| Crystal | Space group | System | Theory | Remark | Result |
|---|---|---|---|---|---|
| ordered AlP0.5As0.25Sb0.25 | I-4 | - | GFN1-xTB (tight binding) | - | V/N 22.1 A^3/atom |
| InGa6As5Sb2 | Imm2 | -2% biaxial strain in the (001) plane | DFT (PBEsol) | - | energy difference ΔE with respect to the unstrained lattice 6.285 meV per atom; average in-plane normal stress (+ tensile, − compressive) -2.057 GPa |
| Zr8AgAuIn2 | C2/m | +3% biaxial strain in the (001) plane | PET-MAD-S 1.6 (machine-learned potential) | without LO-TO splitting | top zone-centre optical mode 203 1/cm |
| AuLi2PSe4 | I-42m | - | DFT (PBEsol) | - | hole effective mass (harmonic mean over directions) 0.984 m_0; maximum zone-centre vibrational frequency of the computational cell 412.8 1/cm |